Calculated properties

At the HISS level, a regular Al-O bond near the interface of Al2O3 on Al0.25Ga0.75N(0001) (1.6 Å into the amorphous Al2O3 from interface 1, the Ga face, (0001), of Al0.25Ga0.75N against Al2O3, total charge 0, reaction: among the atoms of Al-O + HF, a step that breaks O-Al, Al-F, O-H and Al-F and forms O-H, O-Al, Al-F and Al-F) (remark: one path at one site in one model; a more direct path may be much lower; not checked against measurements) shows an E_a (forward) of 2.48 eV and an E_TS − E_FS of 0.40 eV.

According to RPBE//rev-vdW-DF2, the reaction of Si2H6* with Cl* to form SiH3SiH2* and HCl* on Si-terminated C49-TiSi2(021) (cell with a < c < b) (remark: DFT didn't follow the whole path) has an E_TS − E_IS, with the reactants adsorbed separately as the initial state of 0.86 eV.

At the HSE06 hybrid DFT level, interstitial O near the interface of amorphous HfO2 on amorphous In3GaZn2O8 (5.9 Å into the amorphous HfO2 from interface 1, bonded to 2 Hf + 1 O at charge +2, bonded to 3 Hf at charge -2) (remark: one site in one model; one charge is only metastable; this method missed its lab check; includes rebonding) shows a vertical defect level above the valence band edge of amorphous In3GaZn2O8, charge state +1 to 0 of 2.60 eV, an E_relax after vertical transition (+1 → 0) of 4.08 eV and a mass-weighted displacement ΔQ between charge states +1 and 0 of 11.6 amu^½ Å.

At the r2SCAN+rVV10 level, single Sr atom on freestanding 1T-SnS2 monolayer with one S vacancy in the top S layer (relaxed adsorption geometry, approach from above) shows a QTAIM charge of Sr of 1.53 e, a Sr magnetic moment (Hirshfeld) of 0.00 Bohr magnetons, a net spin magnetization of 0 Bohr magnetons, a closest Sr–S distance of 2.82 Å and a closest Sr–Sn distance of 3.12 Å.

At the LAK on r2SCAN geometries level, SiGe (F-43m) with Sn replacing 3.7% of the Si atoms (8.7×10²⁰ cm⁻³) (ordered alloy, neutral dopants in a periodic supercell, undoped r2SCAN lattice parameters, without SOC) (remark: the same calculation in HSE06 missed its lab check) shows a computed change in E_g with doping (host-like valence edge to host-like conduction edge) of -0.061 eV.

According to LAK on r2SCAN geometries, an H atom (neighbours In at 1.80 Å (which has 5 O), In at 1.83 Å (5 O); nearest O at 2.60 and 2.64 Å) at interstitial H (charge -1; as H on metal; nearest metals In at 1.8 Å, In at 1.8 Å, In at 3.2 Å, In at 3.3 Å and In at 3.5 Å) in amorphous In-Ga-Zn-O (In:Ga:Zn = 10:1:1) (remark: such values missed their lab check, which had only other elements; a learned potential made the glass; usually not the lowest form at this charge; includes a lasting rearrangement of the glass) has a NQCC C_Q for ²H of 0.099 MHz and an asymmetry parameter of the nuclear quadrupole interaction of 0.04.

At the PBE0-D3(BJ)/SMD//B3LYP-D4 with no outer waters level, the reaction [Au(H2O)2]⁺ + C2H3O2⁻ ⇌ [Au(C2H3O2)(H2O)] + H2O in water (ligand, in any protonation state: acetate) (remark: the same calculation in ωB97M-V/SMD missed its lab check; the method's mean absolute error on like measurements is 8.8 log units) shows a lg K for complex formation at 25 °C of 10.4.

According to r2SCAN meta-GGA, Cu-for-Ru substitution at the CSL interface of RuAl(110) and TiN(111) (Ti-terminated) (solute on the most compressed Ru site, one per 1.64 nm², 13:21 cell match, 11.3° rotation, TiN strain 1.7% and -1.2%) (remark: not checked against measurements; an idealized interface, with no sites tried inside the TiN) has an impurity segregation energy with respect to a substitutional lattice site in bulk RuAl (negative if bound) of 0.09 eV.

According to DFT-LDA, perovskite SrTiO3 with 1 Zn for Sr in 4 formula units (stress-free, space group Pm, pseudocubic axes a ≤ b ≤ c) (remark: the same calculation in r2SCAN+rVV10 missed its lab check; the cell is polar, so this may be a frozen ferroelectric's response; omits the quantum motion that keeps real SrTiO3 non-polar) has a soft TO mode frequency for E ∥ a of 111 cm^-1, an ω_soft (E ∥ b) of 105 cm^-1, a frequency of the c-polarised soft phonon of 185 cm^-1, a Δε_soft/ε_ion along a of 0.13, a fraction of the b-axis ionic permittivity due to the soft mode of 0.15 and a relative weight of the soft mode in the phonon part of the permittivity (E ∥ c) of 0.17.

According to r2SCAN with semicore states, an O atom (bonded to 3 In and 1 Ga at 2.09 to 2.18 Å) in amorphous In-Ga-Zn-O (In:Ga:Zn = 2:2:1) (undefected host, quenched structure no. 2) (remark: such values missed their lab check; a learned potential made the glass) has an electric quadrupole coupling constant C_Q of the O-17 nucleus of 1.59 MHz.

According to r2SCAN meta-GGA, N_O in a-In2O3 (averaged over sites) (remark: a learned potential made the glass; not checked against measurements, and a related check on crystals missed; the sites that gave a value needn't be typical) has an O vacancy filling energy relative to ½N2 (q = 0 empty, q = -1 filled, E_F at the CBM, negative if exothermic) of 1.12 eV and an O vacancy filling energy relative to ½N2 (q = +2 empty, q = -1 filled, E_F at the CBM, negative if exothermic) of 2.47 eV.

According to r2SCAN meta-GGA, a Si dangling bond (backed by three Si, a centre of the Pb family) near the interface of Si4O5N2/Si(001) interface (0.9 Å into the Si from interface 1, total charge -1, reaction: Si-H + H in a bond of the channel → bare Si + H2) (remark: one path at one site in one model; the bonds that change differ from those named; only H's modes are counted; the same calculation in HSE06 missed its lab check) has a ZPE correction to the forward barrier (H) of -0.094 eV, a zero-point energy contribution to the forward reaction barrier for deuterium of -0.066 eV, a ZPVE correction to the reverse reaction barrier with H of -0.097 eV, a ΔZPE of the reverse barrier with deuterium of -0.069 eV, a zero-point energy correction to the reaction energy, with hydrogen of 0.004 eV and a ZPE correction to the reaction energy (D) of 0.003 eV.

According to DFT (PBEsol), the band of the symmetric Si-H stretch of SiH3 bonded to Si (one mode per cell) at the reacting site after the step Si2H6(g) → Si2H5* + H* (at an adatom and the nearest rest atom (bare Si and bare Si)) on clean Si(111)-2×2 with adatoms (1.5 nm² supercell) (remark: not checked against measurements; the product may have lower forms; rough, from few k-points) has an IR intensity per cell summed over both in-plane directions of 73 km/mol.

At the r2SCAN ΔSCF on r2SCAN+rVV10 geometries level, a surface Ru atom (bonded to 9 Ru, and to S of the adsorbate; level with the adsorbate-free surface's top heavy atom) beside reacted MeSO3H (split into CH3O2S (on Ru) and OH (on Ru)) on Ru(0001) (clean surface) (coverage = 0.99/nm2) (remark: its lab check passed, but had no case like this; other products may be lower) shows a BE(Ru 3d5/2) relative to the Fermi edge with single-line experimental calibration of 279.70 eV, a Ru 3d5/2 binding energy shift relative to the substrate peak of -0.30 eV, a Ru 3d5/2 initial-state shift vs. the substrate line of -0.37 eV and a final-state contribution to the Ru 3d5/2 core-level shift relative to the substrate peak of 0.07 eV.

According to PBE0-D3(BJ)/SMD//B3LYP-D4 with 12 explicit outer waters, the aqueous equilibrium [Ce(H2O)9]⁴⁺ + H2PO4⁻ ⇌ [Ce(H2PO4)(H2O)8]³⁺ + H2O (ligand, in any protonation state: phosphate) (remark: the same calculation in ωB97M-V/SMD missed its lab check; the method's mean absolute error on like measurements is 2.2 log units) has a lg K for complex formation at 25 °C of 2.8.

At the r2SCAN meta-GGA level, a Ga atom (bonded to 4 O; 3.62 Å from the defect) at an O vacancy holding two H (charge 0; as two H on metals; the missing O was bonded to 2 In and 1 Ga; nearest metals Ga at 1.8 Å, In at 2.3 Å, Zn at 2.8 Å, In at 2.9 Å and Zn at 3.5 Å) in amorphous InGaZnO4 (cooled at 270 K/ps) (remark: not checked against measurements; a learned potential made the glass; includes a lasting rearrangement of the glass; with the core hole its sign may differ) shows a Ga 1s binding energy shift in the initial-state approximation, relative to the Ga mean in the pristine film of -0.02 eV and an initial-state ΔBE(Ga 1s) vs. the same atom without the defect of -0.27 eV.

At the B2GP-PLYP-D3(BJ)//ωB97X-D3(BJ) level, gaseous As4 (name: tetraarsenic) (remark: not checked against measurements) shows an EA (adiabatic) of 0.36 eV.

At the r2SCAN+rVV10 level, the Ruddlesden-Popper phase Ba2ZrO4 ((001) film coherently strained by 0% in plane, I4/mmm, undistorted RP cell frame with a ≤ b) (remark: this method missed its lab check; functionals give different space groups; r2SCAN+rVV10 missed a lab check of how strain shifts anatase's soft mode) shows a soft TO mode frequency for E ∥ a of 107 cm^-1, an ω_soft (E ∥ b) of 107 cm^-1, a frequency of the c-polarised soft phonon of 160 cm^-1, a Δε_soft/ε_ion along a of 0.68, a fraction of the b-axis ionic permittivity due to the soft mode of 0.68 and a relative weight of the soft mode in the phonon part of the permittivity (E ∥ c) of 0.45.

At the r2SCAN + harmonic transition-state theory level, a regular Si-O bond near the interface of SiO2 on Si0.75Ge0.25(001) strained to Si (0.8 Å into the amorphous SiO2 from interface 1, total charge 0, reaction: Si-O + H2 → Si-H + H-O) (remark: one path at one site in one model; only H's modes are counted; no tunnelling; not checked against measurements) shows a k_H/k_D for the forward reaction at 125 °C of 1.1, a k_H/k_D for the forward reaction at 400 °C of 1.5, a KIE (k_H/k_D) of the reverse reaction at 125 °C of 3.1 and a KIE (k_H/k_D) of the reverse reaction at 400 °C of 2.2.

According to transition-state theory on r2SCAN+rVV10, the reaction Si-O + H2O → Si-OH + H-O of one molecule with one Si-O bond in La2Si2O7 in the amorphous state (scission of one typical 1.59 Å bond, first shell of attacked Si: 4 O, of departing O: 1 Si + 2 La, O-centered angles involving this bond 95° and 119°) (remark: not checked against measurements; a learned potential made the glass; other bonds change too; the search is unsure in glasses with a metal; the attacked bond doesn't fully break; no tunnelling or back reaction) has a log10 of the first-order rate constant in s⁻¹ at 400 °C for a molecule adjacent to the bond of 6.8, a log₁₀ k_eff (effective rate per bond in s⁻¹, equilibrium with 1 bar gas, 400 °C) of -3.4, a log10 of the first-order rate constant in s⁻¹ at 900 °C for a molecule adjacent to the bond of 9.5 and a log₁₀ k_eff (effective rate per bond in s⁻¹, equilibrium with 1 bar gas, 900 °C) of 0.0.

According to harmonic transition-state theory on RPBE//rev-vdW-DF2, CH3C(CH3)OH(ads) → CH3C(CH3)O(ads) + H(ads) on the Cu(111) surface has a log10 of the rate constant of the forward reaction in s⁻¹ at 200 °C of 13.0, a log10 of the rate constant of the forward reaction in s⁻¹ at 300 °C of 13.1, a log10 of the rate constant of the forward reaction in s⁻¹ at 400 °C of 13.1 and a log10 of the reverse reaction rate per site in s⁻¹ at unit coverages and 300 °C of 2.9.

According to rev-vdW-DF2, the reaction Mo(Cp)* → Mo* + (Cp)* on Mo(110) has a Mo-C separation at the saddle point for the dissociating bond of 3.27 Å, an imaginary frequency of the transition state (magnitude, rigid slab) of 83 cm^-1, a net QTAIM charge on the adsorbate in the transition state of -1.09 e and a ΔZPE‡ (forward) of 0.01 eV.

At the a collision-limit estimate on ωB97M-V//PBE0-D3(BJ) level, the gas-phase reaction [ZnH(SMe)]2 → 2 ZnH(SMe) (remark: not checked against measurements) shows an upper-limit estimate of log10(k_∞ / s⁻¹) at T = 200 °C of 6.4, an upper-limit estimate of log10(k_∞ / s⁻¹) at T = 300 °C of 8.5 and an upper-limit estimate of log10(k_∞ / s⁻¹) at T = 400 °C of 10.0.

At the ωB97M(2)//PBE0-D3(BJ) level, the gas-phase reaction [Zn(SiMe3)2]2 → 2 Zn(SiMe3)2 (remark: not checked against measurements; the dimer is a loose pair) shows a ΔH_diss(298 K) of 71.0 kJ/mol.